YAu2 (space group I4/mmm), (001) surface, 17.9 Å film
functional: r2SCAN+SOC
remark: doubtful: it includes the strain energy of another functional's geometry
surface energy: 1.36 J/m2

Y2Pt2Bi (space group P4/mbm), (100) surface, 15.8 Å film
functional: HSE03+SOC
remark: doubtful: it includes the strain energy of another functional's geometry
surface energy: 1.19 J/m2